gallium nitride, substitutional Fe impurity at the Ga site neighboring a substitutional B impurity at the Ga site, charge -1, spin 2, about C1 symmetry, nucleus: Ga with 4 N at 1.90 to 2.01 Å, 3.09 Å from the atom with the most spin | r2SCAN on HSE06 geometries (remark: the isotropic part lacks core polarization; in a test radical the isotropic part was over 25% off the all-electron value) | A_iso(⁶⁹Ga): 6.70 MHz | ⁶⁹Ga anisotropic hyperfine parameter b (A∥ = a + 2b): 0.50 MHz